K2Li3AgV2O8 (space group P-4) by MACE-MPA-0+D3(BJ) (machine-learned potential) => isotropic shear modulus μ (Hill approximation) 26.27 GPa, aggregate Young's modulus Y (VRH) 68.40 GPa, frequency of the highest optical mode at Γ in the computed cell 842.2 cm^-1, mixing energy relative to KAg2VO4 and KLi2VO4 in the I-42m structure 0.048 meV per atom, Poisson's ratio (Voigt–Reuss–Hill average) 0.302, aggregate compressional wave velocity V_P 5.198 km/s
BiSeCl (space group Pnma) by MACE-MPA-0 (machine-learned potential) => average volume per atom 30.5 Å³/atom
Mn3Co (110) (space group Fm-3m), 7.9 Å slab by PBEsol (remark: doubtful) => average DOS within approximately ±0.2 eV of the Fermi level 0.904 states/eV per atom, spin polarisation in the vicinity of the Fermi level 16.90 %, maximum site-projected spin moment 3.124 μB
neptunium diboride (space group P6/mmm), neutral Np vacancy, simulation box of 24 atoms by PBEsol => average DOS within approximately ±0.4 eV of the Fermi level 1.067 states/eV per atom, spin polarisation in the vicinity of the Fermi level 0.49 %, net μ_spin per cell 1.114 μB, maximum site-projected spin moment 1.590 μB
LiC2HO2 (110) (space group P-1), 8.9 Å slab by vdW-DF-C09 => electron affinity χ 3.94 eV
Y2Rh5P2 (space group P4/mmm), neutral Rh vacancy (14-fold site), relative to the pure elements, supercell of 36 atoms by PBEsol => ΔE_f 1.51 eV
monazite-type CaSO4 (space group P21/c), neutral O vacancy (site 1 of 4), 24-atom cell by r2SCAN => calculated maximum gap around the Fermi energy 5.618 eV, calculated energy of the lowest unoccupied state relative to the highest occupied state 5.618 eV
Mn3Fe2Co2 (space group R-3m) by MACE-MPA-0 (machine-learned potential) => formation energy 0.07 eV per atom
Ni5Ga2Sb (100) (space group I4/mmm), 3.7 Å slab by PBEsol => work function 4.54 eV
HgP2 (001) (space group P4_32_12), 19.6 Å slab by PBEsol => electron affinity χ 3.57 eV
HfZr4Se7Te3 (space group P3m1), neutral Se vacancy (site 2 of 7), relative to the pure elements, supercell of 45 atoms by PET-OMat-S (machine-learned potential) (remark: doubtful: it includes the strain energy of another functional's geometry) => ΔE_f 3.09 eV
K3CrH6 (space group Fm-3m) by PBEsol => formation energy -0.18 eV per atom